DFT results

crystal	case	functional	remark	result
the gas-phase reaction Ba(acac)2 → Ba(acac) + acac	acac: acetylacetonato	PBE0-D3(BJ)	not checked against measurements	bond dissociation enthalpy at 298 K 462.6 kJ/mol; reaction entropy at 298 K and 1 bar 190 J/(mol K)
gas-phase reaction YMe3 → YMe2 + Me	-	ωB97M(2)//PBE0-D3(BJ)	not checked against measurements	bond dissociation enthalpy at 298 K 268.6 kJ/mol
gas-phase reaction WCl5(NMe3) → WCl5 + NMe3	-	r²SCAN-D4//PBE0-D3(BJ)	this method missed its lab check; spin-orbit coupling is treated only roughly	bond dissociation enthalpy at 298 K 90.5 kJ/mol
gas-phase reaction InMe → In + Me	-	ωB97M-V//PBE0-D3(BJ) in PySCF	not checked against measurements; spin-orbit coupling is treated only roughly	bond dissociation enthalpy at 298 K 217.2 kJ/mol
the gas-phase reaction Mn(mmp)2 → Mn(mmp) + mmp	mmp: 1-methoxy-2-methyl-2-propoxo	ωB97M-V//PBE0-D3(BJ)	not checked against measurements	bond dissociation enthalpy at 298 K 430.6 kJ/mol; Gibbs energy of reaction at 298 K and 1 bar 368 kJ/mol; Gibbs energy of reaction at 500 K and 1 bar 323 kJ/mol; Gibbs energy of reaction at 700 K and 1 bar 277 kJ/mol
gas-phase reaction ScCl2(OMe) → ScCl2 + OMe	-	PBE0-D3(BJ)	not checked against measurements	bond dissociation enthalpy at 298 K 467.3 kJ/mol; reaction entropy at 298 K and 1 bar 141 J/(mol K)
gas-phase reaction SiCl3(StBu) → SiCl3 + StBu	-	r²SCAN-D4//PBE0-D3(BJ)	not checked against measurements	bond dissociation enthalpy at 298 K 342.1 kJ/mol
the gas-phase reaction Hf(MeCp)(OtBu)3 → Hf(MeCp)(OtBu)2 + OtBu	-	PBE0-D3(BJ)	not checked against measurements	bond dissociation enthalpy at 298 K 459.5 kJ/mol; reaction entropy at 298 K and 1 bar 202 J/(mol K)